crystal, symmetry, system, theory, remark, result
cubic Al₃Sc (scandium trialuminide), Pm3̄m, "F at a vacancy trap on the Sc sublattice, F adjacent to 3 Al, relative to the defect-free crystal and gas-phase F₂, pure Sc as reservoir for the removed Sc", r2SCAN+rVV10 on rescaled r2SCAN geometries, not checked against measurements, E_sol (no ZPE) -0.54 eV; ΔE_sol (with r2SCAN ZPE correction) -0.53 eV
gas-phase reaction CoF2 + H2 → CoHF + HF, -, -, ωB97M-V//PBE0-D3(BJ) in PySCF, not checked against measurements; the saddle lies below the separated products; oxidative addition wasn't searched, "enthalpy of activation at 298 K (one step, relative to separated reactants) 88.6 kJ/mol"
4H-silicon carbide, -, "strontium replacing silicon (Sr(Si)), polytype 4H, cubic (k) Si site, charge state -2, N_def = 1E20 cm^-3, direction-averaged, carrier scattering of phonons omitted", PBEsol (partly with r2SCAN force constants) + T-matrix and Boltzmann transport, "the same calculation in r2SCAN missed its lab check on dopants that give free carriers; the defect's scattering is probably a little low; may not be converged in the phonon mesh; from a small supercell, whose images affect the defect strongly", LTC at 300 K with the defect modelled solely by changes in interatomic force constants 161 W/(m·K)
pristine monoclinic WO₃(001), -, "etch step HF(g) → F (on 1 W) + H (on 1 O) (HF splitting its H-F bond, starting over W and O), in-plane supercell area: 1.08 nm2", HSE06-D3(BJ)//r2SCAN+rVV10, not checked against measurements, binding energy of the reactant on the surface before reaction (negative if bound) -0.54 eV; ΔE_rxn (separated reactants → product) -0.20 eV
MgF₂(110), -, "reaction Mg* + 2 F* + HBr(g) → Mg vacancy + MgFBr(g) + HF(g) at a top Mg atom (originally bonded to 5 F), in-plane supercell area: 1.58 nm2", ωB97M-V//r2SCAN+rVV10, r2SCAN+rVV10 missed its lab check on which materials etch, ΔE_overall per atom removed 5.64 eV
a-InGaZnO (In:Ga:Zn = 3:1:2), -, "O atom (bonded to 3 In and 1 Ga at 2.00 to 2.45 Å), defect-free, melt-quenched sample 6", r2SCAN, such values missed their lab check; a learned potential made the glass, C_Q(¹⁷O) -1.97 MHz; electric field gradient asymmetry parameter 0.54
Ni(C₂H₅)Cl/Ni(111) adsorption system, -, -, r2SCAN+rVV10//rev-vdW-DF2, the same calculation in rev-vdW-DF2 missed its lab check, "formation energy (reference phases: Ni(s), CH₄(g), HCl(g), H₂(g)) 0.38 eV"
Sb_4 on clean distorted-cubic TaN(100), -, energetically best arrangement flat on the substrate, PBEsol, "a soft, vacancy-free slab, unlike the real crystal", "shortest Sb-Sb bond length in the cluster 2.90 angstrom; closest contact with a surface Ta atom 2.91 angstrom; Q_Bader of the cluster -0.87 e; Hirshfeld net spin population N↑ − N↓ of the cluster 0.0 μ_B; cluster–support adhesion energy, E_adh (gas-phase cluster fixed in the adsorbed geometry as reference, positive for binding) 6.45 eV"